Computed values

Y₃Pt₂Ni(101) surface (P4/mmm, tetragonal), d_slab = 13.0 Å by DFT-PBEsol => average DOS within approximately ±0.2 eV of the Fermi level 0.708 states/eV per atom